Simulation summary

At the DFT-HSE06 level, Hg replacing Sn in rutile SnO₂ (P4₂/mnm) (charge 0, spin 1, about D2h symmetry, nucleus: Sn with 6 O at 2.06 to 2.07 Å, 5.73 Å from the atom with the most spin, mean of 8 alike) shows a net spin on the atom (in its Voronoi cell) of 0.000 electrons.
According to DFT-r2SCAN, interstitial hydrogen in amorphous indium magnesium zinc oxide (In:Mg:Zn = 3:1:2) (hydroxyl on Zn and In (O–metal distances 2.01 and 2.10 Å in that order), charge -1, closest O to H outside the hydroxyl at 1.61 Å) (remark: a learned potential made the glass; this method's wavenumbers just missed their lab check) has a harmonic O-H stretch wavenumber of 3015 cm-1, a O-H bond length of 0.999 Å and a Bader charge of H of 0.63 e.
According to r²SCAN ΔSCF on HSE06 geometries, an O atom (bonded to 2 Zr at 2.12 to 2.29 Å and 2 Hf at 2.16 to 2.18 Å; 2.5 Å from the defect's centre; 5.2 Å into the orthorhombic Hf0.5Zr0.5O2 from the interface) at an O vacancy (charge 0; 4.5 Å into the orthorhombic Hf0.5Zr0.5O2 from the interface) in a stack of orthorhombic Hf₀.₅Zr₀.₅O₂(100)/amorphous SiO₂ stack (remark: atoms' shifts narrowly missed their lab check; one small model of the interface; the alloy is an ordered stand-in) has a core-level O 1s binding-energy shift (relative to the mean line inside the orthorhombic Hf0.5Zr0.5O2 without the defect) of 0.38 eV.
At the RPBE//rev-vdW-DF2 level, the elementary step Al(N(CH₃)₂)3F(ads) → Al(N(CH₃)₂)3(ads) + F(ads) on ZrAl₃(110) (D0₂₃ structure, Al termination) shows an activation barrier from the adsorbed reactant of 0.38 eV.
According to r²SCAN+rVV10 on r²SCAN geometries, Sb_i in amorphous La₂O₃ (ensemble mean over amorphous models, lowest-energy site in each) (remark: not checked against measurements; a learned potential made the glass) has a transition level above valence band (+3/-1) of 2.23 eV.
According to PBEsol ΔSCF on r²SCAN+rVV10 geometries, a Cl atom (in Cl3Si; bonded to Si; one of 6 alike) of the adsorbed product of the step Si2Cl6 → SiCl3* + SiCl3* (SiCl3 = trichlorosilyl) on pristine p(2×2)-reconstructed Ge(100) with buckled dimers (adsorbed at an areal density of 0.78/nm²) (remark: its lab check passed, but had no case like this; the product may have lower forms) has a core-level Cl 2p3/2 binding energy (from the vacuum level of the adsorbate-free surface, calibrated to one measured line) of 204.25 eV.
At the RPBE//rev-vdW-DF2 level, the surface reaction SiFCH₃* → CH₃* + SiF* on tetragonal MoSi₂(110) (Mo/Si termination) (remark: not checked against measurements) shows a reaction energy (each species adsorbed separately) of 0.54 eV.
According to r²SCAN+rVV10, α-In₂Se₃-type monolayer Ga₂S₂Se (S-Ga-S-Ga-Se, bottom to top) (relaxed from a polar seed structure with metal-anion tetrahedra below and octahedra above) (remark: not checked against measurements) has a thickness between its outer atomic planes of 5.99 Å, a height of the middle anion above the metals' mean of 0.337 Å, an out-of-plane 2D polarization (positive upward) of -11.45 pC/m and an electrostatic potential step (vacuum above minus below) of -1.293 V.
At the DFT-r2SCAN level, Mg_Ti at the (113) twin boundary in C54 TiSi₂ (area per solute 0.72 nm², axis convention a < b < c) (remark: not checked against measurements; the fracture surfaces are metastable) shows a Rice-Wang change in the work of separation per solute atom (negative if embrittling) (solute at its most stable site on either fracture surface) of -1.40 eV, a change in the work of separation per area (solute at its most stable site on either fracture surface) of -0.31 J/m² and a free-surface segregation energy from a substitutional site in bulk TiSi2 (negative if bound) (solute at its most stable site on either fracture surface) of -2.76 eV.
According to B3LYP-D4/C-PCM, the second transition state in the aqueous cleavage of the Si-O bond of Si(OH)3-OPO(OH)2 (a cluster model of phosphosilicate glass) by HO2⁻ (keeping its O-O bond) (3 further explicit waters, etchant at 1 mol/L, associative path; at this point: Si-O breaks) has a Si-O distance (bond to the leaving group) of 2.229 Å and a magnitude of the imaginary frequency of 133 cm-1.
At the r²SCAN+rVV10 level, the etch step (*Sb)2GaF → the surface without it + GaF(g) (GaF leaving; once the site has reacted with 1 HF) on clean (110) surface of GaSb (cell area 1.58 nm²) (remark: not checked against measurements; it's only for a move to another site) shows a reaction energy (to the adsorbed products, before desorption) of 0.63 eV.
According to HISS, Se on O's site in monoclinic ZrO2 (P21/c) (on the O site with 3 Zr neighbours at a mean 2.09 Å, net spin 0 μB at charge +8 and 1 μB at charge +7) (remark: it has rearranged away from the named sites; one charge is never the lowest (negative U); an unsure charge correction; one vibration describes it poorly; such values missed their lab check) has a Huang Rhys factor (charge +8, from the geometry of charge +7) of 55, an effective phonon energy (charge +8, along the +8/+7 configuration coordinate) of 40 meV, a Huang Rhys factor (charge +7, from the geometry of charge +8) of 75, an effective phonon energy (charge +7, along the +8/+7 configuration coordinate) of 28 meV and an emission width at 0 K (electron capture at charge +8) of 0.54 eV.